Calculated properties

r²SCAN gives the La-Ni-Ga-Sn compound La2Ni4Ga3Sn (space group P-4m2, tetragonal) a reflectivity for light of wavelength 450 nm of 46 %, a reflectivity for light of wavelength 550 nm of 54 %, a reflectivity for light of wavelength 633 nm of 58 % and a reflectivity for light of wavelength 650 nm of 60 %.

r²SCAN gives the Ce-Ni-Zn compound CeNiZn (space group P-62m, hexagonal) a wavelength of the reflectance dip of 510 nm and a minimum reflectance of the dip of 52 %.

r²SCAN gives Ca2 O6 Sb1 Tl3 (space group C2/m, monoclinic) an energy offset between the first and second valence bands of 0.10 eV.

r²SCAN+U gives CoPtIrO6 (space group P-31c) a mean Bader charge on cobalt atoms of 1.51 e, a mean Bader charge on platinum atoms of 1.71 e, a mean Bader charge on iridium atoms of 2.17 e and a mean Bader charge on oxygen atoms of -0.90 e.

r²SCAN+rVV10 predicts that At7 Nb3 Po1 (space group P3m1, trigonal) has a formation enthalpy of -0.39 eV per atom.

r²SCAN+rVV10 gives Ag2 K1 P1 Se4 (space group I-42m, tetragonal) an energy offset between the first and second valence bands of 1.00 eV.

r²SCAN gives SrMnFeP2 (space group I-4m2) a saturation magnetization of 0.12 T and a degree of spin polarisation at the Fermi energy of 85 %.

r²SCAN predicts that the Y-Pd-Ga compound Y2PdGa2 (space group C2/m, monoclinic) (remark: metallic, and in good metals electrons carry most of the heat) has a Pugh ratio (K/G) of 2.20, a longitudinal wave speed cL of 4.61 km s⁻¹, a speed of sound (transverse waves) of 2.45 km s⁻¹, a mean sound speed of 2.74 km s⁻¹, a Debye temp. of 294 K and a glass limit of κ_lat of 0.69 W/m·K.

r²SCAN gives C12H10N2O4S (space group P-1) a r2SCAN-calculated gap in the absence of spin-orbit effects of 2.29 eV.

r²SCAN predicts that Hg2P2O7·2H2O (space group P-1, triclinic) has a me* (DOS) of 0.51 m_e, an effective density of states in the conduction band at 300 K of 9.2e+18 cm^-3, a CB1–CB2 separation of 1.43 eV, a hole effective mass of 8.0 m_e, a mdh* of 11 m_e and a valence-band effective DOS at 300 K of 9.1e+20 cm^-3.

r²SCAN+U predicts that copper vanadium oxide (Cu2V2O7) (space group C2/c, monoclinic) has a V–O nearest-neighbor distance of 1.65 Å and a Cu–O nearest-neighbor distance of 1.90 Å.

r²SCAN gives the Ba-Sr-Pt-Sn compound BaSrPt2Sn4 (space group Amm2, orthorhombic) a modulus of rigidity of 22.9 GPa, a tensile modulus of 60.9 GPa, a transverse contraction ratio of 0.33, a crystallographic density Dx of 8.54 g/cm³, a bulk modulus of 55.6 GPa and an A^U of 1.5.

r²SCAN predicts that C7H5F2NO2 (space group P212121) has a r2SCAN-calculated gap in the absence of spin-orbit effects of 3.93 eV.

r²SCAN predicts that Nb4SiBi2 (space group I4/mcm) has a V/N of 20.0 A^3/atom.

r²SCAN+rVV10 shifted to the HSE06 gap predicts that silver gold fluoride (AgAuF5) (space group C2/c, monoclinic) has a principal refractive index at 589 nm (5° from a) of 1.82, a refractive index nb at 589 nm of 2.09 and a n(589 nm) nearly ⊥ ab of 3.15.

HSE gives Li1 Na3 Sb2 Se6 (space group C2/m, monoclinic) a calculated Eg (with SOC) of 0.00 eV.

r²SCAN gives the V-Mo-Cr compound V5Mo4Cr (space group P4/mmm, tetragonal) a mean Bader charge on vanadium atoms of 0.60 e, a mean Bader charge on molybdenum atoms of -0.66 e and a mean Bader charge on chromium atoms of -0.35 e.

r²SCAN+U predicts that Fe1 O6 Se2 (space group P21/c, monoclinic) has a pressure derivative of the band gap of 1.0 meV/GPa, a calculated change in band gap per unit volumetric strain of -0.02 eV, a calculated dE_g^dir/d ln V of 0.20 eV, a volume scaling exponent of the magnetic moment of 0.09 and a bulk modulus of 24.2 GPa.

r²SCAN+U predicts that strontium vanadium molybdenum oxide (Sr2VMoO6) (space group Fmm2, orthorhombic) has a V/N of 12.2 A^3/atom.

r²SCAN gives the Ta-Nb-Zn compound Ta3Nb4Zn (space group P4/mmm, tetragonal) a mean Bader charge on tantalum atoms of -0.07 e, a mean Bader charge on niobium atoms of 0.23 e and a mean Bader charge on zinc atoms of -0.71 e.

r²SCAN+U+rVV10 shifted to the HSE06 gap predicts that thallium nickel indium chloride (TlNiInCl6) (space group P312, trigonal) has a refractive index for 589 nm light polarised normal to the c axis of 1.88 and a refractive index along the c axis at 589 nm of 1.90.

r²SCAN gives the 99Ru Mössbauer spectrum of La2RuP (space group Amm2) an isomer shift (IS) at the Ru site relative to Ru metal of -0.27 mm/s, a quadrupole coupling eQV_zz at the Ru site of 0.57 mm/s, an EFG tensor eigenvalue Vzz for Ru of 7.30 ×10²¹ V/m² and a ηQ(Ru) of 0.79.

r²SCAN gives the Ca-Ir-Zn compound Ca2IrZn6 (space group P-3m1, trigonal) an interband ε2 at 3 eV of 11 and an interband ε2 at 5 eV of 3.7.

r²SCAN with spin–orbit coupling predicts that cobalt nitride (Co8N) (space group Fm-3m, cubic) has a total spin magnetisation (μ₀M_spin) of 1.71 T.